crystal  symmetry  case  functional  remark  result
orthorhombic LiTlBa₂Te₃  Cmce  -  r²SCAN+rVV10  -  calculated density 5.59 g cm⁻³; decomposition energy (negative if stable) 65 meV/atom; cohesive energy of the solid 3.73 eV/atom
KBa15Fe8S32  Cm  -  r²SCAN+rVV10  -  magnetic moment 0.00 μB per atom
Na4Pd3Ge4  P4/mnc  -  r²SCAN+rVV10  -  calculated Eg 0.00 eV
Ba4Tb8Rh14Ir9  P2/m  -  DFT (r2SCAN)  -  volume per atom 18.9 A^3/atom
cubic Zn₄O(BO₃)₂  F4₁32  (2 1 1)-oriented surface  DFT (r2SCAN)  -  γ_surf 0.80 J/m^2
rhombohedral V₄Au₂C₃  R-3m  -  DFT (r2SCAN)  -  calculated density 10.25 g cm⁻³; decomposition energy (negative if stable) 45 meV/atom; cohesive energy of the solid 5.84 eV/atom; D(EF) 0.40 per eV per atom
rhombohedral K₄Bi₃SbO₁₂  R3  (11-20)-oriented surface  DFT (r2SCAN)  may be polar  γ_surf 0.88 J/m^2
Ge5Se6  C2/m  -  r²SCAN+rVV10  -  G-modulus 26 GPa; Young modulus 67 GPa